Calculations on a freestanding (101) thin film (t = 0.66 nm) of tetragonal Ru2Al3 (space group I4/mmm) ([010] transport at 300 K, 11-atomic-layer slab with two Al-terminated surfaces, each cleaved 0.58 Å above the underlying Al layer) with RPBE on rescaled r2SCAN geometries (remark: not checked against measurements) yield a ballistic electrical conductance per unit width with a rigid -0.2 eV shift of the Fermi level of 5.55 G₀/nm, a ballistic electrical conductance per unit width with a rigid -0.1 eV shift of the Fermi level of 4.81 G₀/nm, a ballistic electrical conductance per unit width with a rigid +0.1 eV shift of the Fermi level of 4.27 G₀/nm and a ballistic electrical conductance per unit width with a rigid +0.2 eV shift of the Fermi level of 4.09 G₀/nm.
With RPBE//rev-vdW-DF2, we obtain for the reaction Sc(Me-amd)Cp2(g) + 3/2 SiH3N(CH3)2(g) → ScSi(s) + 27/4 C2H4(g) + 7/2 HCN(g) + 1/2 SiH4(g) (Me-amd: N,N'-dimethylacetamidinate) (remark: this method missed its lab check, putting depositions too far uphill) a ΔE_rxn (electronic) of 7.68 eV, a Gibbs reaction energy at 200 °C, all gases at 1 bar each of 0.94 eV, a Gibbs reaction energy at 300 °C, all gases at 1 bar each of -0.34 eV and a Gibbs reaction energy at 400 °C, all gases at 1 bar each of -1.61 eV.
Calculations on layered hexagonal (held flat) AlN with Mg on 25% of the cation sites and Ge on 25% of the cation sites (stress-free, one quasi-random Al24Mg12Ge12N48 cell) with GGA-PBEsol (remark: not checked against measurements) yield an a-axis lattice parameter of 3.367 Å and a c lattice parameter of 4.274 Å.
With LAK on r2SCAN geometries, we obtain for heavily selenium-doped GaP (F-43m, 1.5×10²¹ dopant atoms/cm³ on 6.25% of the phosphorus sites) (without spin-orbit coupling, periodic arrangement of neutral dopant atoms, undoped bulk r2SCAN cell dimensions) (remark: not checked against measurements) a free-electron-to-donor ratio n/ND of 1.